Computed values

- Ce2N2S (space group P-3m1): WC calculated smallest direct gap 1.102 eV